Calculated properties

[r2SCAN] La2Pt4AgSi3 (space group P-4m2): ε_1 at 633 nm = -0.64, optical dielectric constant (imaginary part, 633 nm) = 12
[r2SCAN] cubic NiIrP (space group F-43m, #216): ε_1 at 633 nm = -6.6, optical dielectric constant (imaginary part, 633 nm) = 16
[r2SCAN] La5PdZn4 (space group P4/mmm): ε_1 at 633 nm = -3.6, optical dielectric constant (imaginary part, 633 nm) = 19
[r2SCAN] cubic MgPdCuZn (space group F-43m, #216): ε_1 at 633 nm = -13, optical dielectric constant (imaginary part, 633 nm) = 1.7
[r2SCAN+rVV10] tetragonal Ba2Pd4AuBi3 (space group P-4m2, #115): ε_1 at 633 nm = -2.3, optical dielectric constant (imaginary part, 633 nm) = 12
[r2SCAN] monoclinic Mg4Pt2In5 (space group P2/m, #10): ε_1 at 633 nm = -27, optical dielectric constant (imaginary part, 633 nm) = 20
[r2SCAN] monoclinic MgZrAu4 (space group C2/m, #12): ε_1 at 633 nm = 6.0, optical dielectric constant (imaginary part, 633 nm) = 18
[r2SCAN] B20 RhSi (space group P2_13, #198): ε_1 at 633 nm = 13, optical dielectric constant (imaginary part, 633 nm) = 8.9
[r2SCAN] orthorhombic Zr5CuAl2 (space group Pbam, #55): ε_1 at 633 nm = -1.6, optical dielectric constant (imaginary part, 633 nm) = 22
[r2SCAN] monoclinic Hf3Au4Al2 (space group C2/m, #12): ε_1 at 633 nm = -0.94, optical dielectric constant (imaginary part, 633 nm) = 20
[r2SCAN+rVV10] Ba2LaIn2Sb4 (space group C2/m): ε_1 at 633 nm = 12, optical dielectric constant (imaginary part, 633 nm) = 9.7
[r2SCAN] orthorhombic La3Ni6Zn5 (space group Immm, #71): ε_1 at 633 nm = -2.5, optical dielectric constant (imaginary part, 633 nm) = 23
[r2SCAN] orthorhombic La6In5Sb (space group Immm, #71): ε_1 at 633 nm = -5.3, optical dielectric constant (imaginary part, 633 nm) = 24
[r2SCAN] orthorhombic YZr2NiCu2Al3 (space group Amm2, #38): ε_1 at 633 nm = 0.73, optical dielectric constant (imaginary part, 633 nm) = 20
[r2SCAN] rhombohedral V2AlC (space group R3m, #160): ε_1 at 633 nm = 8.7, optical dielectric constant (imaginary part, 633 nm) = 18
[r2SCAN] monoclinic Ba3In8Al3 (space group C2/m, #12): ε_1 at 633 nm = -8.3, optical dielectric constant (imaginary part, 633 nm) = 25